DFT results

* cubic Cu1 Pd1 Rh1 Sn1 in F-43m, no. 216: DFT (r2SCAN) tin 5s occupation number per atom 1.3, occupied Sn 5s band center relative to the Fermi level -8.73 eV, tin 5p occupation number per atom 2.7, occupied Sn 5p band center relative to the Fermi level -4.43 eV
* tetragonal Cu2 O4 Ra1 Sr1 in P4/mmm, no. 123: r²SCAN+U copper 3d occupation number per atom 9.3, DOS-weighted average of E − E_VBM over occupied Cu 3d states -4.09 eV, oxygen 2p occupation number per atom 5.3, DOS-weighted average of E − E_VBM over occupied O 2p states -2.09 eV
* tetragonal Bi1 La1 Sr1 in I4/mmm, no. 139: r²SCAN+rVV10 bismuth 6p occupation number per atom 4.3, occupied Bi 6p band center relative to the Fermi level -2.38 eV
* monoclinic Ag1 Al1 Mo2 O8 in C2/c, no. 15: DFT (r2SCAN) silver 4d occupation number per atom 9.9, DOS-weighted average of E − E_VBM over occupied Ag 4d states -0.96 eV, aluminum 3p occupation number per atom 0.6, DOS-weighted average of E − E_VBM over occupied Al 3p states -5.30 eV, molybdenum 4d occupation number per atom 3.4, DOS-weighted average of E − E_VBM over occupied Mo 4d states -4.74 eV